Computed values

the aqueous conversion of [VO(OH)(H2O)4]⁺ (distorted octahedral, doublet) to [VO(OH)(H2O)3]⁺ (trigonal bipyramidal, doublet) (balanced by liquid water) was studied in ωB97M-V/SMD//B3LYP-D4 with no outer waters (remark: not checked against measurements), where its standard Gibbs free energy change at 25 °C equals -0.2 kJ mol⁻¹. the aqueous conversion of [Zn(NO3)(H2O)5]⁺ (octahedral, singlet, ligand bound by 1 O) to [Zn(NO3)(H2O)4]⁺ (octahedral, singlet, ligand bound by 2 O) (balanced by liquid water; ligand, in any protonation state: nitrate) was studied in r²SCAN-D4/SMD//B3LYP-D4 with no outer waters (remark: not checked against measurements), where its standard Gibbs free energy change at 25 °C equals -2.1 kJ mol⁻¹. the aqueous conversion of [Ru(OH)4(H2O)2]⁻ (octahedral, doublet) to [Ru(OH)4]⁻ (square planar, quartet) (balanced by liquid water) was studied in ωB97M-V/SMD//B3LYP-D4 with 12 explicit outer waters and a learned potential's vibrations (remark: not checked against measurements; unsure by about 10 kJ/mol), where its standard Gibbs free energy change at 25 °C equals 79.0 kJ mol⁻¹. Within LC-ωPBE-D3(BJ)/SMD//B3LYP-D4 with no outer waters, the aqueous conversion of [Si(C6H4O2)3]²⁻ (octahedral, singlet, ligand bound by 6 phenolic O) to [Si(C6H4O2)2(C6H5O2)(OH)]²⁻ (octahedral, singlet, ligand bound by 5 phenolic O, protonated at phenolic O) (balanced by liquid water; ligand, in any protonation state: catecholate) (remark: not checked against measurements) is found to have a standard Gibbs free energy change at 25 °C of 33.5 kJ mol⁻¹.